Calculated properties

formula  space group  theory  remark  result
CdGaON  Pca21  HSE06+SOC  -  undoped a-axis Seebeck coefficient at 900 K -642 μV/K; S_b (undoped, 900 K) -904 μV/K; Seebeck coefficient along c at zero doping and T = 900 K -542 μV/K
SnAg2Te2Se  Cmc2_1  r²SCAN+SOC  The undoped crystal's own electrons and holes change the coefficient by 10 μV/K or more up to 10¹⁹ per cm³ at 300 K, up to 10²⁰ at 600 K and up to 10²⁰ at 900 K, and the second set's often at heavier doping and lower temperature too. Those values, of which some even have their sign reversed, hang on the gap, and on giving electrons and holes the same relaxation time. r2SCAN usually makes a gap too narrow. HSE06 gives these bands a gap of 0.37 eV  undoped a-axis Seebeck coefficient at 300 K -200 μV/K; undoped a-axis Seebeck coefficient at 600 K -152 μV/K; undoped a-axis Seebeck coefficient at 900 K -158 μV/K; S_b (undoped, 300 K) -117 μV/K; S_b (undoped, 600 K) -83 μV/K; S_b (undoped, 900 K) -70 μV/K
Ag2BaGeS4  I-42m  r²SCAN+SOC  -  S_undoped(600 K) -399 μV/K; S_undoped(900 K) -286 μV/K
AlErGe  Cmcm  r²SCAN+SOC  The undoped crystal's own electrons and holes change the coefficient by 10 μV/K or more up to 10²¹ per cm³ at 300 K, up to 10²¹ at 600 K and up to 10²¹ at 900 K, and the second set's often at heavier doping and lower temperature too. Those values hang on the overlap, and on giving electrons and holes the same relaxation time. r2SCAN can close a real gap  Seebeck coefficient along c at zero doping and T = 300 K 0 μV/K; Seebeck coefficient along c at zero doping and T = 600 K -1 μV/K; Seebeck coefficient along c at zero doping and T = 900 K -3 μV/K
MoO3  Cmcm  r²SCAN+SOC  -  undoped a-axis Seebeck coefficient at 900 K -118 μV/K; S_b (undoped, 900 K) -86 μV/K; Seebeck coefficient along c at zero doping and T = 900 K -836 μV/K
PbCuTm  P6_3mc  HSE  -  S_undoped(300 K) -10 μV/K; S_undoped(600 K) -19 μV/K; S_undoped(900 K) -26 μV/K
RhSnTe  P21/c  HSE06+SOC  -  S_undoped(300 K) 189 μV/K; S_undoped(600 K) 71 μV/K; S_undoped(900 K) 44 μV/K
AgTiVO5  C2/c  r²SCAN+SOC  The undoped crystal's own electrons and holes change the coefficient by 10 μV/K or more up to 10¹⁸ per cm³ at 900 K, and the second set's often at heavier doping and lower temperature too. Those values hang on the gap, and on giving electrons and holes the same relaxation time. r2SCAN usually makes a gap too narrow. HSE06 gives these bands a gap of 2.74 eV; The holes are so heavy that they may hop rather than move in bands, which the calculation assumes  intrinsic thermopower along the most conductive direction at 900 K -799 μV/K; 900 K undoped thermopower along the axis of second-highest σ -557 μV/K; intrinsic thermopower along the third most conductive direction at 900 K -724 μV/K
Zn4CdTe4Se  Imm2  r²SCAN+SOC  -  undoped a-axis Seebeck coefficient at 900 K -400 μV/K; S_b (undoped, 900 K) -599 μV/K; Seebeck coefficient along c at zero doping and T = 900 K -505 μV/K
stannite HgCu2GeS4  I-42m  r²SCAN+SOC  The undoped crystal's own electrons and holes change the coefficient by 10 μV/K or more up to 10¹⁹ per cm³ at 600 K and up to 10²⁰ at 900 K, and the second set's often at heavier doping and lower temperature too. Those values, of which some even have their sign reversed, hang on the gap, and on giving electrons and holes the same relaxation time. r2SCAN usually makes a gap too narrow. HSE06 gives these bands a gap of 1.09 eV  undoped a-axis Seebeck coefficient at 300 K -380 μV/K; undoped a-axis Seebeck coefficient at 600 K -172 μV/K; undoped a-axis Seebeck coefficient at 900 K -116 μV/K; Seebeck coefficient along c at zero doping and T = 300 K -391 μV/K; Seebeck coefficient along c at zero doping and T = 600 K -180 μV/K; Seebeck coefficient along c at zero doping and T = 900 K -121 μV/K
Ga5AuTe8  C2  r²SCAN+SOC  The undoped crystal's own electrons and holes change the coefficient by 10 μV/K or more up to 10¹⁸ per cm³ at 300 K, up to 10¹⁹ at 600 K and up to 10²⁰ at 900 K, and the second set's often at heavier doping and lower temperature too. Those values, of which some even have their sign reversed, hang on the gap, and on giving electrons and holes the same relaxation time. r2SCAN usually makes a gap too narrow. HSE06 gives these bands a gap of 0.44 eV  intrinsic thermopower along the most conductive direction at 300 K -130 μV/K; intrinsic thermopower along the most conductive direction at 600 K -134 μV/K; intrinsic thermopower along the most conductive direction at 900 K -118 μV/K; 300 K undoped thermopower along the axis of second-highest σ -89 μV/K; 600 K undoped thermopower along the axis of second-highest σ -41 μV/K; 900 K undoped thermopower along the axis of second-highest σ -43 μV/K
MgAs2  I4_122  r²SCAN+SOC  -  S_undoped(600 K) -467 μV/K; S_undoped(900 K) -384 μV/K
SrCdGe  Pnma  HSE06+SOC  -  undoped a-axis Seebeck coefficient at 300 K 13 μV/K; undoped a-axis Seebeck coefficient at 600 K 16 μV/K; undoped a-axis Seebeck coefficient at 900 K 24 μV/K; S_b (undoped, 300 K) -45 μV/K; S_b (undoped, 600 K) -61 μV/K; S_b (undoped, 900 K) -62 μV/K
Tl2ZrS3  P21/m  r²SCAN+SOC  The undoped crystal's own electrons and holes change the coefficient by 10 μV/K or more up to 10¹⁸ per cm³ at 900 K, and the second set's often at heavier doping and lower temperature too. Those values hang on the gap, and on giving electrons and holes the same relaxation time. r2SCAN usually makes a gap too narrow. HSE06 gives these bands a gap of 1.31 eV  intrinsic thermopower along the most conductive direction at 600 K 845 μV/K; intrinsic thermopower along the most conductive direction at 900 K 590 μV/K; 600 K undoped thermopower along the axis of second-highest σ -438 μV/K; 900 K undoped thermopower along the axis of second-highest σ -314 μV/K; intrinsic thermopower along the third most conductive direction at 600 K 481 μV/K; intrinsic thermopower along the third most conductive direction at 900 K 347 μV/K
Ru2SbAs3  Pm  r²SCAN+SOC  The undoped crystal's own electrons and holes change the coefficient by 10 μV/K or more up to 10¹⁹ per cm³ at 600 K and up to 10²⁰ at 900 K, and the second set's often at heavier doping and lower temperature too. Those values hang on the gap, and on giving electrons and holes the same relaxation time. r2SCAN usually makes a gap too narrow. HSE06 gives these bands a gap of 0.64 eV  intrinsic thermopower along the most conductive direction at 300 K 190 μV/K; intrinsic thermopower along the most conductive direction at 600 K 98 μV/K; intrinsic thermopower along the most conductive direction at 900 K 53 μV/K; 300 K undoped thermopower along the axis of second-highest σ 41 μV/K; 600 K undoped thermopower along the axis of second-highest σ -43 μV/K; 900 K undoped thermopower along the axis of second-highest σ -74 μV/K
Ga2Ca2Se2S3  P-3m1  r²SCAN+SOC  -  S_undoped(900 K) -582 μV/K
AuCsSe3  C2/c  r²SCAN+SOC  The undoped crystal's own electrons and holes change the coefficient by 10 μV/K or more up to 10¹⁸ per cm³ at 900 K, and the second set's often at heavier doping and lower temperature too. Those values hang on the gap, and on giving electrons and holes the same relaxation time. r2SCAN usually makes a gap too narrow. HSE06 gives these bands a gap of 1.71 eV  S_undoped(600 K) -350 μV/K; S_undoped(900 K) -227 μV/K
type-II clathrate germanium  -  r²SCAN+SOC  The undoped crystal's own electrons and holes change the coefficient by 10 μV/K or more up to 10¹⁸ per cm³ at 900 K, and the second set's often at heavier doping and lower temperature too. Those values hang on the gap, and on giving electrons and holes the same relaxation time. r2SCAN usually makes a gap too narrow. In the DFT code and without spin-orbit coupling, HSE06 gives these bands a gap of 1.43 eV  S_undoped(600 K) -624 μV/K; S_undoped(900 K) -494 μV/K
rock-salt lead selenide  -  HSE06+SOC  -  S_undoped(300 K) -6 μV/K; S_undoped(600 K) -8 μV/K; S_undoped(900 K) -5 μV/K
Sr3TeS2  P-3m1  r²SCAN+SOC  -  S_undoped(900 K) -495 μV/K
Zn2Sr2As3  C2/m  r²SCAN+SOC  The undoped crystal's own electrons and holes change the coefficient by 10 μV/K or more up to 10¹⁹ per cm³ at 600 K and up to 10¹⁹ at 900 K, and the second set's often at heavier doping and lower temperature too. Those values hang on the gap, and on giving electrons and holes the same relaxation time. r2SCAN usually makes a gap too narrow. HSE06 gives these bands a gap of 0.65 eV  intrinsic thermopower along the third most conductive direction at 300 K -505 μV/K; intrinsic thermopower along the third most conductive direction at 600 K -308 μV/K; intrinsic thermopower along the third most conductive direction at 900 K -223 μV/K
Pt4Zr2HfSb4  I-42m  HSE06+SOC  -  undoped a-axis Seebeck coefficient at 600 K -340 μV/K; undoped a-axis Seebeck coefficient at 900 K -164 μV/K; Seebeck coefficient along c at zero doping and T = 600 K -20 μV/K; Seebeck coefficient along c at zero doping and T = 900 K -112 μV/K
ZrHfSeS5  Pm  HSE06+SOC  -  intrinsic thermopower along the most conductive direction at 900 K 26 μV/K; 900 K undoped thermopower along the axis of second-highest σ -996 μV/K; intrinsic thermopower along the third most conductive direction at 900 K 407 μV/K
AuSrBaP  F-43m  HSE06+SOC  -  S_undoped(600 K) -261 μV/K; S_undoped(900 K) -172 μV/K
tetragonal TlInSe2  I4/mcm  r²SCAN+SOC  The undoped crystal's own electrons and holes change the coefficient by 10 μV/K or more up to 10¹⁸ per cm³ at 900 K, and the second set's often at heavier doping and lower temperature too. Those values hang on the gap, and on giving electrons and holes the same relaxation time. r2SCAN usually makes a gap too narrow. HSE06 gives these bands a gap of 0.89 eV  undoped a-axis Seebeck coefficient at 600 K 156 μV/K; undoped a-axis Seebeck coefficient at 900 K 106 μV/K; Seebeck coefficient along c at zero doping and T = 600 K -495 μV/K; Seebeck coefficient along c at zero doping and T = 900 K -384 μV/K
osmium disilicide  C2/m  r²SCAN+SOC  The undoped crystal's own electrons and holes change the coefficient by 10 μV/K or more up to 10²⁰ per cm³ at 300 K, up to 10²⁰ at 600 K and up to 10²¹ at 900 K, and the second set's often at heavier doping and lower temperature too. Those values hang on the overlap, and on giving electrons and holes the same relaxation time. HSE06 gives these bands a gap of 0.24 eV  S_undoped(300 K) 42 μV/K; S_undoped(600 K) 42 μV/K; S_undoped(900 K) 39 μV/K
Cu3POSe3  Cm  r²SCAN+SOC  The undoped crystal's own electrons and holes change the coefficient by 10 μV/K or more up to 10¹⁸ per cm³ at 600 K and up to 10¹⁹ at 900 K, and the second set's often at heavier doping and lower temperature too. Those values, of which some even have their sign reversed, hang on the gap, and on giving electrons and holes the same relaxation time. r2SCAN usually makes a gap too narrow. HSE06 gives these bands a gap of 1.28 eV  intrinsic thermopower along the third most conductive direction at 300 K -161 μV/K; intrinsic thermopower along the third most conductive direction at 600 K 9 μV/K; intrinsic thermopower along the third most conductive direction at 900 K 61 μV/K
Ba2MgP2  Ibam  r²SCAN+SOC  The undoped crystal's own electrons and holes change the coefficient by 10 μV/K or more up to 10¹⁸ per cm³ at 900 K, and the second set's often at heavier doping and lower temperature too. Those values hang on the gap, and on giving electrons and holes the same relaxation time. r2SCAN usually makes a gap too narrow. HSE06 gives these bands a gap of 1.27 eV  undoped a-axis Seebeck coefficient at 600 K -276 μV/K; undoped a-axis Seebeck coefficient at 900 K -268 μV/K; S_b (undoped, 600 K) 0 μV/K; S_b (undoped, 900 K) -140 μV/K; Seebeck coefficient along c at zero doping and T = 600 K -192 μV/K; Seebeck coefficient along c at zero doping and T = 900 K -118 μV/K
Hg2CuBS4  I-4  r²SCAN+SOC  The undoped crystal's own electrons and holes change the coefficient by 10 μV/K or more up to 10¹⁹ per cm³ at 600 K and up to 10²⁰ at 900 K, and the second set's often at heavier doping and lower temperature too. Those values, of which some even have their sign reversed, hang on the gap, and on giving electrons and holes the same relaxation time. r2SCAN usually makes a gap too narrow. HSE06 gives these bands a gap of 1.27 eV  undoped a-axis Seebeck coefficient at 300 K -622 μV/K; undoped a-axis Seebeck coefficient at 600 K -301 μV/K; undoped a-axis Seebeck coefficient at 900 K -219 μV/K; Seebeck coefficient along c at zero doping and T = 300 K -438 μV/K; Seebeck coefficient along c at zero doping and T = 600 K -191 μV/K; Seebeck coefficient along c at zero doping and T = 900 K -113 μV/K
PdPS  Pbcn  HSE06+SOC  -  undoped a-axis Seebeck coefficient at 900 K 916 μV/K; S_b (undoped, 900 K) -669 μV/K; Seebeck coefficient along c at zero doping and T = 900 K -832 μV/K
HgSnS  P3m1  HSE06+SOC  -  undoped a-axis Seebeck coefficient at 300 K -1028 μV/K; undoped a-axis Seebeck coefficient at 600 K -566 μV/K; undoped a-axis Seebeck coefficient at 900 K -412 μV/K; Seebeck coefficient along c at zero doping and T = 300 K 492 μV/K; Seebeck coefficient along c at zero doping and T = 600 K 260 μV/K; Seebeck coefficient along c at zero doping and T = 900 K 179 μV/K
AlAgSiTe4  I-4  HSE06+SOC  -  S_undoped(900 K) -154 μV/K